Simulation summary

Crystal	Symmetry	Case	Functional	Remark	Result
tetragonal SrLaSi4	I-4m2	-	GGA-PBEsol	-	atomic volume 22 Å³/atom
tetragonal Ti8In(001)	I4/mmm	5.9 Å thick layer	vdW-DF-C09	doubtful: it includes the strain energy of another functional's geometry	surface energy 2.1 J/m2